Computed values

According to r2SCAN+rVV10, SnTe₂ (space group Ibam) has a mean Bader atomic volume of tin of 23.9 Å3 and a mean Bader atomic volume of tellurium of 47.0 Å3.
At the DFT-r2SCAN level, Ac₃MoO₆Cl₃ (space group P6₃/m) shows a V_zz(Ac) of -8.64 ×10²¹ V/m², an asymmetry parameter of the electric field gradient at Ac of 0.66, a V_zz(Mo) of -18.6 ×10²¹ V/m², an asymmetry parameter of the electric field gradient at Mo of 0.00, an unsigned quadrupole coupling constant (QCC) of Mo of 9.90 MHz and a highest ν_NQR(Mo) of 2.97 MHz.